rev-vdW-DF2 run on HCHO adsorbed on Ru(0001) precovered with 2.9 PF3 per nm², 1.02 nm² cell finished: d(C_ads–Ru_surf), shortest = 2.14 Å, d(O_ads–Ru_surf), shortest = 2.14 Å, internal C-H bond length of the adsorbate = 1.10 Å, internal C-O bond length of the adsorbate = 1.41 Å
r2SCAN meta-GGA run on amorphous In-Ga-Zn oxide (In:Ga:Zn = 3:1:1), In atom (with a share of the trapped electrons; neighbours O at 2.09, 2.15 and 2.17 Å; nearest metal Zn at 2.60 Å; 4.52 Å from the defect) at interstitial H (charge -1; as a hydroxyl; nearest metals Zn at 2.4 Å, In at 2.6 Å, Ga at 2.6 Å, In at 2.7 Å and In at 2.9 Å) (remark: such values missed their lab check, which had only other elements; a learned potential made the glass; metals trap two of the electrons, and in HSE06 such forms are almost never as stable as charge +1; includes a lasting rearrangement of the glass) finished: indium-115 quadrupolar coupling C_Q = -275 MHz, EFG asymmetry parameter η = 0.73